DFT results

[r²SCAN] V₂UAg₂Se₆ [C2/m, no. 12]: electron effective mass m_e* along the b direction = 0.97 mₑ, effective mass m_n* for electrons 2° away from the a axis = 4.1 mₑ, electron effective mass at 2° from c* = 7.7 mₑ
[r2SCAN+rVV10] SrBa₄S₅ [Immm, no. 71]: effective mass of electrons along the crystallographic a axis = 0.43 mₑ, electron effective mass m_e* along the b direction = 0.47 mₑ, electron mass parallel to the c-axis = 0.47 mₑ
[r²SCAN] nordenskiöldine (CaSnB₂O₆): electron mass m* in the basal (ab) plane = 0.59 mₑ, electron mass parallel to the c-axis = 1.3 mₑ
[r²SCAN] Ti₂ScLi₃S₆ [P-1, no. 2]: electron mass 17° off the [1−11] direction = 0.81 mₑ, effective electron mass along a direction 19° from [010] = 1.1 mₑ, electron mass 14° off the [10−1] direction = 3.3 mₑ
[r²SCAN] PuRb₂F₇ [C2/c, no. 15]: electron effective mass m_e* along the b direction = 16 mₑ, effective mass m_n* for electrons 4° away from the a axis = 47 mₑ
[r2SCAN+rVV10] As₂Te₂S [P-1, no. 2]: effective mass m_n* for electrons 2° away from the a axis = 0.14 mₑ, conduction-band effective mass 16° off the ac-plane normal = 0.75 mₑ, effective mass of electrons at an angle of 20° to the crystallographic c axis = 1.1 mₑ
[r²SCAN] SrVO2(PO4) [P21/c]: electron effective mass m_e* along the b direction = 9.8 mₑ, effective mass m_n* for electrons 41° away from the a axis = 11 mₑ, electron effective mass at 41° from c* = 22 mₑ
[r2SCAN+rVV10] C₁₀H₁₃N₅OS [C2, no. 5]: electron effective mass m_e* along the b direction = 4.3 mₑ, electron mass 22° off the [10−1] direction = 7.8 mₑ, conduction-band effective mass along the [101] axis = 25 mₑ
[r²SCAN] Sc₇BCl₁₂ [R3, no. 146]: electron mass m* in the basal (ab) plane = 4.4 mₑ, electron mass parallel to the c-axis = 3.5 mₑ
[r2SCAN+rVV10] Rb₂IF [P4/nmm, no. 129]: electron mass m* in the basal (ab) plane = 0.37 mₑ, electron mass parallel to the c-axis = 0.48 mₑ
[r2SCAN+U] V₃FeO₈ [P-1, no. 2]: effective mass of electrons at an angle of 3° to the crystallographic c axis = 14 mₑ, conduction-band effective mass 11° off the ac-plane normal = 27 mₑ
[r2SCAN+rVV10] C15H10F6S2 [P-1]: electron mass 2° off the [1−1−1] direction = 4.3 mₑ
[r2SCAN+U] Ca2FeNbO6 [P21/c]: electron effective mass m_e* along the b direction = 2.2 mₑ, effective mass of electrons at an angle of 21° to the normal of the (100) plane = 3.3 mₑ, conduction-band effective mass along the [10−1] axis = 19 mₑ
[r²SCAN] LuSc₃B₄O₁₂ [P-1, no. 2]: electron mass 17° off the [110] direction = 1.7 mₑ, electron mass 16° off the [1−11] direction = 2.0 mₑ, electron mass 17° off the [1−1−1] direction = 2.1 mₑ
[r2SCAN+rVV10] PtRb₂TeSe [Imm2, no. 44]: effective mass of electrons along the crystallographic a axis = 0.32 mₑ, electron mass parallel to the c-axis = 0.50 mₑ, electron effective mass m_e* along the b direction = 6.6 mₑ
[r2SCAN+rVV10] PuK₂I₄Br₂ [C2/m, no. 12]: effective mass m_n* for electrons 6° away from the a axis = 48 mₑ
[r2SCAN+rVV10] CuTlRbCl₅ [C2/c, no. 15]: effective mass of electrons at an angle of 11° to the crystallographic c axis = 1.4 mₑ, conduction-band effective mass normal to that direction = 0.37 mₑ
[r2SCAN+rVV10] C₁₀H₁₆Li₄N₂O₁₀ [P-1, no. 2]: electron mass parallel to the c-axis = 3.5 mₑ
[r²SCAN] Bi₃Sr₄F₁₇ [P1, no. 1]: effective mass m_n* for electrons 13° away from the a axis = 18 mₑ, conduction-band effective mass 20° off the ac-plane normal = 43 mₑ
[r2SCAN+rVV10] SnTiSe₃ [Pnma, no. 62]: electron effective mass m_e* along the b direction = 0.37 mₑ, effective mass of electrons along the crystallographic a axis = 3.3 mₑ, electron mass parallel to the c-axis = 9.2 mₑ
[r2SCAN+U] MnTi2SbO8 [Cmmm]: effective mass of electrons along the crystallographic a axis = 1.7 mₑ, electron mass parallel to the c-axis = 2.2 mₑ, electron effective mass m_e* along the b direction = 15 mₑ
[r2SCAN+rVV10] C₁₄H₁₁ClN₄O₂S [P-1, no. 2]: electron mass 8° off the [1−10] direction = 4.8 mₑ, electron mass 3° off the [110] direction = 8.6 mₑ
[r²SCAN] TlOsP₂O₈ [P-3, no. 147]: electron mass m* in the basal (ab) plane = 2.7 mₑ
[r2SCAN+rVV10] LuTlS₂ [P6₃/mmc, no. 194]: electron mass m* in the basal (ab) plane = 0.42 mₑ, electron mass parallel to the c-axis = 0.48 mₑ
[r2SCAN+rVV10] Mg₃Cs₂Br₈ [C2/m, no. 12]: electron effective mass m_e* along the b direction = 0.38 mₑ, effective mass of electrons along the crystallographic a axis = 0.39 mₑ, effective electron mass along c* = 0.43 mₑ
[r²SCAN] AgCu2InF8 [I-4]: electron mass m* in the basal (ab) plane = 7.9 mₑ, electron mass parallel to the c-axis = 28 mₑ
[r2SCAN+rVV10] U₂YTl₃Te₆ [C2/m, no. 12]: electron effective mass m_e* along the b direction = 0.45 mₑ, effective mass of electrons along the crystallographic a axis = 0.46 mₑ, effective electron mass along c* = 3.2 mₑ
[r2SCAN+rVV10] Sn₂KRb₂Cl₇ [C2/m, no. 12]: electron effective mass m_e* along the b direction = 0.31 mₑ, effective mass m_n* for electrons 20° away from the a axis = 2.0 mₑ, electron effective mass at 20° from c* = 3.3 mₑ
[r2SCAN+rVV10] Rb3HoY2Te6 [C2/m]: effective mass of electrons along the crystallographic a axis = 0.43 mₑ, electron effective mass m_e* along the b direction = 0.43 mₑ, effective electron mass along c* = 0.72 mₑ
[r²SCAN] AlLaO₃ [P-1, no. 2]: electron mass 14° off the [110] direction = 0.76 mₑ, effective mass of electrons at an angle of 14° to the crystallographic c axis = 1.1 mₑ, electron mass 23° off the [1−10] direction = 1.3 mₑ
[r²SCAN] scheelite-type CrCaO₄: electron mass m* in the basal (ab) plane = 2.1 mₑ, electron mass parallel to the c-axis = 4.5 mₑ
[r2SCAN+U] TiFeO₃ [P1, no. 1]: conduction-band effective mass 47° off the ac-plane normal = 4.6 mₑ, effective mass m_n* for electrons 21° away from the a axis = 6.1 mₑ, electron effective mass at 12° from c* = 9.2 mₑ